- Zr3SSe3Te2 (P3m1, #156), P_Te center (site 1 of 2), substituted fraction x = 1/8: rVV10 substitutional energy 0.78 eV
- InAl3PAs3 (R3m), Ti substituting for In, 1 in 4: HSE06 hybrid DFT calculated largest E_g near the Fermi energy 0.937 eV, calculated E_gap (HOMO-LUMO) 0.000 eV, M_tot per cell 1 Bohr magnetons, maximum local spin moment 0.814 Bohr magnetons
- Pd3V (Pm-3m, #221): GGA-PBEsol DOS within ~0.4 eV of E_F 1.012 states/eV per atom, spin polarisation of the electronic states near the Fermi level 73.68 %, maximum local spin moment 1.237 Bohr magnetons
- Hf3PdNiAuAl3 (P3), neutral H interstitial, 27-atom cell: GGA-PBEsol DOS within ~0.4 eV of E_F 0.485 states/eV per atom
- Mg4SrGe3 (P4/mmm, #123): TPSS DOS within ~0.4 eV of E_F 0.192 states/eV per atom
- AlGa2Ni4Y (R-3m, #166): r2SCAN meta-GGA lowest zone-center optical phonon frequency (negative if imaginary) 89.99 cm^-1
- D019 MoCo3 (P63/mmc): PBEsol+DMFT maximum long-time d-shell magnetic moment in the paramagnetic phase 0.238 Bohr magnetons, instantaneous d-shell moment (maximum over sites) 1.765 Bohr magnetons
- Ca2Mn3NiAs4 (P-4m2): r2SCAN meta-GGA cell volume per atom 19.4 A^3/atom
- rutile VO2, (110) surface plane, 12.8-Å-thick slab: HSE06 hybrid DFT IP 7.07 eV
- N5S5Cl (C2/c, #15), Se_Cl center, substituted fraction x = 1/4: PBEsol+D3 (remark: doubtful) calculated largest E_g near the Fermi energy 0.420 eV
- Nb2F5 (Im-3m, #229), neutral V_F center (site 1 of 2), 42-atom supercell: GGA-PBEsol (remark: doubtful: the average over energy may be far from the value at the Fermi level itself, and can even change the other way) DOS within ~0.4 eV of E_F 0.133 states/eV per atom
- SnFeNbLi (F-43m, #216): SevenNet-l3i5+D3(BJ) (machine-learned potential) polycrystalline shear modulus in the Voigt-Reuss-Hill approximation 23.72 GPa, polycrystalline Young's modulus (Hill) 68.35 GPa, elastic constant C11 226.1 GPa, elastic constant C12 174.8 GPa, elastic constant C44 22.51 GPa, Voigt-Reuss-Hill Poisson ratio ν_VRH 0.441
- LaLuNb2O8 (P2), F substituting for O (site 1 of 4), 1 in 16: r2SCAN meta-GGA (remark: doubtful: two programs disagree under PBEsol) M_tot per cell 1 Bohr magnetons, maximum local spin moment 0.348 Bohr magnetons
- Au2SrBa4O8 (I4/mmm, #139), La_Ba center, substituted fraction x = 1/12: r²SCAN+D4 (remark: doubtful: the moment doesn't fit the electron count, so bands are partly filled on this k-mesh) M_tot per cell 0.556 Bohr magnetons, maximum local spin moment 0.123 Bohr magnetons
- InGe6Te8 (R-3, #148), isolated sheet, 1L nanosheet: HSE06 hybrid DFT work function φ 5.20 eV
- AuCuF5 (C2/c, #15), neutral V_Cu center, 28-atom cell, chemical potentials of the pure elements: HSE06 hybrid DFT (remark: doubtful: it includes the strain energy of another functional's geometry) formation energy E_f 6.80 eV
- CsRbTlSb (Imm2), (010) surface, 6.2 Å film: HSEsol calculated min. direct gap 0.588 eV
- WFeBa2O6 double perovskite (Fm-3m, #225), Ga_Fe center, substituted fraction x = 1/4: GGA-PBEsol DOS within ~0.4 eV of E_F 0.200 states/eV per atom, spin polarisation of the electronic states near the Fermi level -97.17 %, M_tot per cell 11 Bohr magnetons, maximum local spin moment 3.565 Bohr magnetons
- YLaAsSb (R3m, #160), neutral As_Sb center, 28-atom cell, chemical potentials of the pure elements: MACE-MPA-0 (machine-learned potential) formation energy E_f -0.60 eV
- CoNiCu3 (I4mm), (110) surface, 3.5 Å film: HSE06 hybrid DFT (remark: doubtful: the cells may be in different spin or electronic states, so their differences needn't come from the stated change) DOS within ~0.2 eV of E_F 0.251 states/eV per atom, spin polarisation of the electronic states near the Fermi level -10.66 %, maximum local spin moment 2.050 Bohr magnetons
- Ti2CoAl (I4/mmm), neutral Al-on-Co antisite, 32-atom cell: r2SCAN meta-GGA (remark: doubtful) average displacement of first-nearest-neighbor atoms away from the defect site 0.095 Å, maximum change in position of a host atom 0.121 Å
- Mo4V (R-3m, #166), (0001) surface plane, 8.9-Å-thick slab: GGA-PBEsol work function φ 4.04 eV
- OsCeSi3 (I4mm, #107), (100) surface plane, 12.5-Å-thick slab: r2SCAN meta-GGA DOS within ~0.2 eV of E_F 0.859 states/eV per atom
- Mo15Ta (Pm-3m, #221), neutral V_Mo center (site 2 of 4), 32-atom supercell: DFT-LDA DOS within ~0.4 eV of E_F 0.632 states/eV per atom